With DFT-HSE06, we obtain for CsIn2SbSe2 [No. 115] a calculated lowest direct bandgap of 0.88 eV and a calculated E_g^SOC of 0.70 eV.
With DFT-HSE06, we obtain for Rb2Zn6O7 [No. 58] a calculated lowest direct bandgap of 2.62 eV and a calculated E_g^SOC of 2.62 eV.
Calculations on Ca2GaAlO5 [No. 62] with DFT-HSE06 yield a calculated lowest direct bandgap of 4.56 eV, a crystallographic density D_x of 4.02 g cm⁻³ and an energy above the lowest-energy combination of other phases of 29 meV per atom.
Calculations on PbTiSnO6 [No. 29] with DFT-HSE06 yield a calculated lowest direct bandgap of 2.68 eV.